Q: What does PET-OMAD-S (machine-learned potential) give for strontium subnitride in R-3m, no. 166?
A: The volume is 30.5 Å3/atom.